{"formula": "Nb5CN4", "sg": "I4/m, tetragonal", "case": "(110) surface plane, 4.9 Å thick", "xc": "DFT (PBEsol)", "mean nearest-neighbour distance [Å]": 2.086, "z_max − z_min of the slab's atomic positions [Å]": 3.934, "closest atom–atom distance [Å]": 2.044}
{"formula": "InAlBi2", "sg": "Amm2", "case": "(010) surface, 12.1 Å film", "xc": "DFT (PBEsol)", "mean nearest-neighbour distance [Å]": 2.929, "z_max − z_min of the slab's atomic positions [Å]": 10.05, "closest atom–atom distance [Å]": 2.854}
{"formula": "NiAs-type chromium(II) telluride", "sg": "P6_3/mmc, hexagonal", "case": "(11-20) surface plane, 4.0 Å thick", "xc": "DFT (PBEsol)", "mean nearest-neighbour distance [Å]": 2.665, "z_max − z_min of the slab's atomic positions [Å]": 2.719, "closest atom–atom distance [Å]": 2.665}
{"formula": "Hg2SeTe", "sg": "Pmc2_1, orthorhombic", "case": "(110) surface plane, 3.9 Å thick", "xc": "DFT (PBEsol)", "mean nearest-neighbour distance [Å]": 2.636, "z_max − z_min of the slab's atomic positions [Å]": 2.197, "closest atom–atom distance [Å]": 2.587}
{"formula": "FeB-type titanium monosilicide", "sg": "Pnma, orthorhombic", "case": "(001) surface plane, 5.0 Å thick", "xc": "DFT (PBE)", "mean nearest-neighbour distance [Å]": 2.475, "z_max − z_min of the slab's atomic positions [Å]": 4.359, "closest atom–atom distance [Å]": 2.390}
{"formula": "HfTiMo2Si4", "sg": "C2/m", "case": "(100) surface, 12.5 Å film", "xc": "DFT (r2SCAN)", "mean nearest-neighbour distance [Å]": 2.477, "z_max − z_min of the slab's atomic positions [Å]": 11.17, "closest atom–atom distance [Å]": 2.358}
{"formula": "HfSiC2", "sg": "P63mc", "case": "(11-20) surface, 8.4 Å film", "xc": "DFT (PBEsol)", "mean nearest-neighbour distance [Å]": 1.908, "z_max − z_min of the slab's atomic positions [Å]": 7.045, "closest atom–atom distance [Å]": 1.789}
{"formula": "Ag (elemental silver)", "case": "(111) slab, thickness ≈ 7 Å, Co substituted for the outermost Ag", "xc": "DFT (PBE)", "mean nearest-neighbour distance [Å]": 2.714, "thickness d from the bottommost to the topmost atom [Å]": 4.245, "distance from a substituent to the closest unsubstituted atom of the slab [Å]": 2.714}